Computed values

C15H12BrNO2S in P-1 by r²SCAN+rVV10 → electron density of states mass 7.2 m_e, effective density of conduction states at 300 K 4.9e+20 per cm³, distance to the next conduction band 0.10 eV, hole mass 8.5 m_e, hole density of states mass 7.6 m_e, effective density of valence states at 300 K 5.2e+20 per cm³
2H-GeSi by r2SCAN → electron density of states mass 1.8 m_e, effective density of conduction states at 300 K 5.9e+19 per cm³, distance to the next conduction band 0.23 eV, hole mass 0.36 m_e, hole density of states mass 0.57 m_e, effective density of valence states at 300 K 1.1e+19 per cm³
InCrCl4 in C2/c by r²SCAN+U+rVV10 → electron density of states mass 3.6 m_e, effective density of conduction states at 300 K 1.7e+20 per cm³, distance to the next conduction band of its spin 0.01 eV, distance to the conduction bottom of the other spin 1.07 eV, hole mass 2.1 m_e, hole density of states mass 2.3 m_e
SrCu₂S₂ in I4₁/amd by r2SCAN → electron density of states mass 0.93 m_e, effective density of conduction states at 300 K 2.3e+19 per cm³, distance to the next conduction band 0.00 eV, hole mass 0.97 m_e, hole density of states mass 2.6 m_e, effective density of valence states at 300 K 1e+20 per cm³